Calculated properties

| Crystal | Symmetry | Case | Method | Result |
|---|---|---|---|---|
| SnOsS | #31 | (100) slab, d_slab = 4.6 Å | PBE | work function 4.29 eV |
| matlockite-type BaFBr | - | neutral vacancy on the Ba sublattice (V_Ba), 24-atom supercell, elemental reference states | PBEsol | formation enthalpy 10.11 eV |